DFT results

r2SCAN+U+rVV10 run on ZnCo₂MnO₄ (No. 31) finished: spin-spiral energy gain over the lowest collinear state = 0.3 meV per magnetic atom
r2SCAN run on BaMg₄GeAs₂ (No. 123) finished: calculated band-gap energy = 0.77 eV
PBE run on YbTe (P63/mmc) finished: crystal density = 7.90 g/cm³, ΔE vs. competing phases = 20 meV/atom, cohesive energy of the solid = 3.57 eV/atom, D(EF) = 0.38 per eV per atom
PBE run on RbAuCl₃ (No. 139) finished: cell volume per atom = 31.3 Å^3/atom